A substitutional Cl impurity at the Al site in AlRu (Pm3̄m, no. 221) was studied in r2SCAN + defect scattering theory (remark: not checked against measurements), where its residual resistivity per atomic percent in the dilute limit equals 3.45 μΩ cm per at.%. Within GGA-PBEsol, GaN (wurtzite), Ca content 16.7% and Ti content 16.7% of cation sites ((0001) film, equibiaxial strain 0%, one SQS realization, cell contents Ga₃₂Ca₈Ti₈N₄₈) (remark: not checked against measurements) is found to have an a of 3.300 Å and a c lattice parameter of 5.246 Å.